Computed values

Compound	Space group	System	Functional	Result
cubic Fe11Si5	No. 221	copper on the silicon site (Cu_Si) (site 2 of 3), on 1 of 10 sublattice sites	HSE06	density of electronic states g(E) within roughly 0.4 eV on either side of the Fermi level 0.347 states/eV per atom; spin polarisation near the Fermi level -33.18 %; net magnetic moment of the simulation cell (spin only) 57.18 μ_B; largest local spin magnetic moment μ_spin 3.070 μ_B
tetragonal GaCu7Si2	No. 139	lead on the gallium site (Pb_Ga), on 1 of 5 sublattice sites	r2SCAN	density of electronic states g(E) within roughly 0.4 eV on either side of the Fermi level 0.291 states/eV per atom